DFT results

| formula | symmetry | case | theory | result |
|---|---|---|---|---|
| YSc3Ag4 | P4/mmm, No. 123 | - | SevenNet-0 (machine-learned potential) | min. optical phonon freq. at Γ (imag. as negative) 15.29 cm-1 |
| TaAg2Cu3 | P4mm, No. 99 | at 16 GPa | HSE06 | min. optical phonon freq. at Γ (imag. as negative) 86.53 cm-1 |
| ZrSn2N4 | R3m | - | PET-OMAD-S+D3(BJ) (machine-learned potential) | min. optical phonon freq. at Γ (imag. as negative) 95.13 cm-1; mean κ_lat (T = 300 K) 21.04 W m⁻¹ K⁻¹; lattice thermal conductivity perpendicular to the c axis at room temperature 20.19 W m⁻¹ K⁻¹; lattice contribution to the c-axis thermal conductivity at room temperature 22.75 W m⁻¹ K⁻¹; orientation-averaged phonon thermal conductivity at room temperature for isotopically pure material 21.86 W m⁻¹ K⁻¹ |
| CsAgH4N2 | Pm, No. 6 | - | PET-OMAD-S (machine-learned potential) | min. optical phonon freq. at Γ (imag. as negative) -408.3 cm-1 |